Calculated properties

Task: estimate the DFT-PBE result for a (0001) film of FeCo2 (about 12 Å thick ({111} on the underlying cubic axes)).
Answer: net moment 1.94 μB/atom

Q: What does HSEsol give for a sheet of CrOBr?
A: The net moment is 1.00 μB/atom.

Q: What does DFT (LDA) give for a (001) film of MnTe₂ (approx. thickness 8 Å, Ti instead of the outermost Mn)?
A: The net moment is 0.33 μB/atom.

Task: estimate the DFT-PBE result for a (110) film of NiFe (approx. thickness 10 Å, Mn instead of the outermost Fe).
Answer: net moment 1.82 μB/atom